Computed values

Formula	Space group	Functional	Theoretical minimum direct band gap [eV]
Tl2Mg5Te8	I-4m2, tetragonal	hybrid DFT (HSE06)	0.80